Simulation summary

crystal & symmetry & case & method & remark & result \\
\hline
AlH3(N(CH3)3) adsorbed on Mo(110) precovered with 5.3 Br per nm² & - & cell cross-section 1.12 nm^2 & r2SCAN+rVV10//rev-vdW-DF2 & the same calculation in rev-vdW-DF2 missed its lab check on clean surfaces; the layer rearranges into a higher form than its reference, and a lower one may exist; it may split as it lands; an adsorbed state may be short-lived & weakening of adsorption relative to the clean surface (positive if weaker) 0.68 eV \\
reaction NiO(Cp)* → NiO* + (Cp)* on Ni(111) & - & - & r2SCAN+rVV10//rev-vdW-DF2 & this method puts whole depositions too far uphill & ΔE_rxn (species adsorbed separately) 0.17 eV \\
N vacancy near the interface of pseudomorphic Al0.5Ga0.5N on GaN(0001) & - & depth 6.2 Å in GaN, interface 2 = N-polar (000-1) GaN meeting Al0.5Ga0.5N, 4 Ga nearest neighbours & HSE & one site in one model & net magnetic moment (spin only) in charge state +1 0.00 Bohr magnetons; minimum gallium–gallium separation across the vacancy in the +1 charge state 3.20 Å \\
Mo–Sn pair (neutral atoms, isolated) & - & lowest electronic state found, head-on collision, vs. center-of-mass energy & scalar-relativistic r2SCAN & not checked against measurements & minimum interatomic separation R_min in a collision at 1 eV 2.061 Å; minimum interatomic separation R_min in a collision at 3 eV 1.947 Å; minimum interatomic separation R_min in a collision at 10 eV 1.747 Å; minimum interatomic separation R_min in a collision at 30 eV 1.513 Å; minimum interatomic separation R_min in a collision at 100 eV 1.213 Å; minimum interatomic separation R_min in a collision at 300 eV 0.946 Å \\
sapphire (Al2O3) & - & complex formed by a C-on-O substitution and H in an interstitial position, charge +1, C1 symmetry, local vibrational mode: the highest of 3, mainly a stretch of C-H & r²SCAN & - & harmonic vibrational wavenumber 3204 cm^-1; wavenumber ν̃ in the harmonic approximation for ²H on the defect's H site 2349 cm^-1; harmonic frequency with ¹³C substituted for ¹²C at the defect C atom 3196 cm^-1 \\
regular Si-O bond near the interface of HfO2/SiO2 on Si0.75Ge0.25(001) strained to Si & - & 0.5 Å into the amorphous SiO2 from interface 1, the upper (001) face of Si0.75Ge0.25 against SiO2, total charge 0, reaction: Si-O + HF → Si-F + H-O & HISS & one path at one site in one model; may include a change elsewhere in the stack; not checked against measurements & EIS − E(site⁰) − E(HF, gas) -0.08 eV; saddle-point energy relative to the neutral site and HF at infinite separation 0.95 eV; final-state energy on the reaction path, measured from the unreacted neutral site and isolated HF -0.22 eV \\
O_i in amorphous InGaZnO4 & - & charge 0, as a peroxide ion, with O bonded to Zn at 1.95 Å, Zn at 2.06 Å, and O bonded to Ga at 1.90 Å, In at 2.32 Å & r²SCAN & a learned potential made the glass & interatomic distance in the O–O bond 1.483 Å; highest harmonic LVM wavenumber of the defect in a rigid host 876 cm^-1; average partial charge of that oxygen from Bader analysis -0.70 e \\
BaTiO3 & #99 & cleavage fracture on (100) planes, tetragonal perovskite structure, cut between atomic planes 1.99 Å apart, with Ti and O outermost on one side and Ba and O on the other & r²SCAN & not checked against measurements; in r2SCAN the structure is unstable, or nearly so, even before it's strained & critical cleavage stress σc for rigid separation 18.2 GPa; crack opening at the maximum of the traction–separation curve 0.45 Å \\
beta-Ga2O3 & C2/m & P on O's site, in its lowest form at each charge & HSE & not checked against measurements & lowest diagonal component of the elastic dipole tensor in its principal axes, for charge state +1 and a Fermi level at the valence band edge (positive if it swells the crystal) 7.3 eV; elastic dipole P_mid (intermediate eigenvalue, positive for outward expansion of the crystal), charge +1, EF = VBM 21.7 eV; maximum principal elastic dipole, charge +1, EF − E_VBM = 0 (positive for expansion) 22.7 eV \\
ZrSi & #63 & random distribution of silicon vacancies, Si-site fraction 12%, overall site fraction 6.2/100 & GGA-PBEsol & - & calculated density 5.65 g/cm3; volume change relative to the perfect crystal with the same number of lattice sites (uncertainty at least 0.5 percentage points) -1.4 % \\
W (110), bare & - & reaction Mo(cht)(CO)3 → Mo(cht)(CO)2* + CO* (Mo(cht)(CO)3 = tricarbonyl(cycloheptatriene)molybdenum) at a full inhibitor layer of acetylacetone (enol) (bound by Hacac → C5H7O2* + ½ H2; 2.7 per nm²), in-plane cell area 1.48 nm², pressure of the gas 10 Pa & transition-state theory on r2SCAN+rVV10 & not checked against measurements; from a constrained structure, not a true saddle; other bonds change too; the top may be a constrained point on the way into the layer; with estimated vibrations & base-10 logarithm of the per-site net rate in s⁻¹ at 150 °C, assuming no competing reactions -17.6; base-10 logarithm of the per-site net rate in s⁻¹ at 250 °C, assuming no competing reactions -15.1; base-10 logarithm of the per-site net rate in s⁻¹ at 350 °C, assuming no competing reactions -13.4 \\
rutile SnO2 & - & Ru-on-Sn substitution, most stable geometry for each charge state & DD-r2SCAN & the supercell may bias an open shell's anisotropy; not checked against measurements & lowest diagonal component of the elastic dipole tensor in its principal axes, for charge state +1 and a Fermi level at the valence band edge (positive if it swells the crystal) -9.7 eV; elastic dipole P_mid (intermediate eigenvalue, positive for outward expansion of the crystal), charge +1, EF = VBM -8.1 eV; maximum principal elastic dipole, charge +1, EF − E_VBM = 0 (positive for expansion) -4.3 eV \\
gaseous Sn(OH)4 & - & name: tetrahydroxotin & ωB97X-D3(BJ) & - & center-to-ligand Sn-O separation 1.941 Å; narrowest O–Sn–O angle 106 deg; max. bond angle O-Sn-O 116 deg \\
CH3Br adsorbed on Si-terminated C49-TiSi2(021) (axes a < c < b) & - & - & r2SCAN+rVV10//rev-vdW-DF2 & the same calculation in rev-vdW-DF2 missed its lab check on binding energies & harmonic free energy of adsorption at 10 Pa and 200 °C 0.74 eV; harmonic free energy of adsorption at 10 Pa and 300 °C 0.96 eV; harmonic free energy of adsorption at 10 Pa and 400 °C 1.17 eV \\
the aqueous conversion of [Zr(CHO2)(OH)3(H2O)2] (distorted octahedral, singlet, ligand bound by 1 carboxyl O) to [Zr(CHO2)(OH)3(H2O)3] (pentagonal bipyramidal, singlet, ligand bound by 1 carboxyl O) & - & balanced by liquid water; ligand, in any protonation state: formate & LC-ωPBE-D3(BJ)/SMD//B3LYP-D4 with no outer waters & not checked against measurements & standard Gibbs energy difference (products − reactants) at 25 °C 38.4 kJ/mol \\
the reaction CH3C* → CH2C* + H* on Si-terminated NbSi2(10-12) & - & - & harmonic transition-state theory on optB88-vdW//rev-vdW-DF2 & the same calculation in rev-vdW-DF2 missed its lab check on barriers; the barrier may be too low, as DFT didn't follow the whole path & log10 of the rate constant of the forward reaction in s⁻¹ at 200 °C 4.8; log10 of the rate constant of the forward reaction in s⁻¹ at 300 °C 6.2; log10 of the rate constant of the forward reaction in s⁻¹ at 400 °C 7.2; log10 of the reverse rate constant in s⁻¹ at 300 °C, per site at unit coverages 6.3 \\
gaseous Cr(PF3)2 & - & name: bis(trifluorophosphine)chromium & ωB97M-V//ωB97X-D3(BJ) & - & energy change of the cation on relaxation from the neutral geometry -1.26 eV; energy of the relaxed anion relative to the anion at the neutral geometry -0.17 eV \\
amorphous In-Ga-Zn-O (In:Ga:Zn = 5:1:6) & - & Zn atom (bonded to 4 O; 3.62 Å from the defect) at an O vacancy holding two H (charge +2; as one H on metal and a hydroxyl; the missing O was bonded to 1 In, 1 Ga and 1 Zn; nearest metals Zn at 1.7 Å, Ga at 2.0 Å, In at 2.8 Å, Zn at 3.3 Å and Zn at 3.3 Å) & HSE06 on r2SCAN geometries & such values missed their lab check; a learned potential made the glass; the sign means little, as η is near 1 & ⁶⁷Zn quadrupole coupling C_Q (eQV_zz/h) 15.3 MHz \\
a free-standing (011) film of 5 cation layers cut from non-polar orthorhombic (Pbcn) Hf0.5Zr0.5O2 & - & indexed on a 4.9 × 5.7 × 5.2 Å cell, Hf and Zr in alternate planes, bare & LDA on r2SCAN+rVV10 geometries & not checked against measurements; it may have no barrier to the lower form; only metastable & specific surface energy (mean of both faces) 1.9 J/m²; ΔE_tot w.r.t. the bulk P21/c phase 1099.6 meV per cation; magnitude of the vacuum-level step across the film 0.27 eV \\
OH⁻ loss from SeO2(OH)⁻ to form SeO2 in the gas phase & - & - & ωB97M-V//ωB97X-D3(BJ) & not checked against measurements & reaction energy for dissociation at 0 K 3.27 eV \\
the gas-phase ion-pair formation e⁻ + MgCl(OMe) → Mg(OMe)⁺ + Cl⁻ + e⁻ & - & - & B2GP-PLYP-D3(BJ)//ωB97X-D3(BJ) & not checked against measurements & thermochemical threshold Eth(0 K) 8.60 eV \\
RhAl & #221 & O substituting for Rh in an off-center position & r2SCAN + defect scattering theory & not checked against measurements & Δρ0/c in the dilute limit 18.4 μΩ cm per at.% \\
Y,Ta co-doped antipolar orthorhombic Pbca ZrO2 with 6.25% Y and 6.25% Ta on the cation sites & - & in-plane cell vectors of the polar phase's (001) plane scaled by +2% biaxial strain, own orientation of lowest energy, one special quasi-random Zr28Y2Ta2O64 cell & HSE06 on r2SCAN+rVV10 geometries & not checked against measurements & energy referenced to the polar Pca21 film -6.8 meV per formula unit \\
NdGaO3 crystallized in a perovskite lattice & - & Pnma (No. 62), unstressed, pseudo-cubic axes ordered a ≤ b ≤ c & DFT-LDA & the same calculation in PBEsol on the r2SCAN+rVV10 structure missed its lab check & ion-clamped dielectric constant in the a direction 4.72; electronic dielectric constant ε∞ along b 4.86; electronic (ion-clamped) permittivity along c 4.86 \\